DFT results

TiCl₄/SiH₃CH₃ thermal ALD process for TiSi₂ on Si-terminated TiSi₂(111) (C54 phase), doses: 10 Pa for 2 s then 100 Pa for 10 s, with 5 s purges
functional: a mean-field microkinetic model on rev-vdW-DF2 (worse than guessing on published processes)
remark: this model missed its lab check; saturation is unsure, as dense layers rebuild the surface; no growth of TiSi2, with solid C favoured; that may be false, as this functional puts deposition too far uphill; not yet steady
net growth per cycle (GPC) of Si at 200 °C: 0.00 atoms/nm²
net growth per cycle (GPC) of Ti at 200 °C: 0.00 atoms/nm²